Ti2VO5 [C2/c], Pb-for-Ti substitution (Pb(Ti)), 1 of 8 replaced
functional: HISS
theoretical max. energy gap near E_F: 1.294 eV
theoretical highest occupied to lowest unoccupied eigenvalue gap: 1.294 eV
net spin magnetisation per cell: 10 μB
maximum local spin moment: 2.186 μB

CdTlN3O6 [R3], Se-for-O substitution (SeO) (site 1 of 2), Se doping level: 16.7%
functional: r2SCANh
theoretical max. energy gap near E_F: 2.014 eV
theoretical highest occupied to lowest unoccupied eigenvalue gap: 2.014 eV

Y2ScN3 [Cmc21]
functional: HSE06
theoretical max. energy gap near E_F: 1.896 eV
theoretical highest occupied to lowest unoccupied eigenvalue gap: 1.896 eV

In5AsSb4 [Cm], neutral H interstitial (H(i)), simulation box of 30 atoms
functional: HSE06
theoretical max. energy gap near E_F: 0.227 eV
theoretical highest occupied to lowest unoccupied eigenvalue gap: 0.000 eV